Calculated properties

At the r2SCAN on r2SCAN+rVV10 geometries level, a substrate-free ZrO2 film with a thickness of 6 cation layers, cut parallel to the (111) plane of the polar Pca21 crystal (polar c axis, bare surfaces) (remark: not checked against measurements) shows an E(parent bulk) − E(monoclinic P21/c bulk) of 50.0 meV per cation and a vacuum level of the positively polarized surface relative to the negatively polarized surface of -1.84 eV.

According to r2SCAN+rVV10, a free-standing (001) film of 2 cation layers cut from monoclinic (P21/c) Hf0.5Zr0.5O2 (Hf and Zr in alternate planes, bare) (remark: not checked against measurements) has an E(parent bulk) − E(monoclinic P21/c bulk) of 0.4 meV per cation.

At the one-shot HSE06 on r2SCAN+rVV10 orbitals and geometries level, a substrate-free HfO2 film with a thickness of 8 cation layers, cut parallel to the (101) plane of the polar Pca21 crystal (polar axis ∥ c, surface O-to-F exchange (2 F per O) at a coverage of 1 exchanged O per 36 Å² on each face) (remark: not checked against measurements) shows an E(parent bulk) − E(monoclinic P21/c bulk) of 71.9 meV per cation.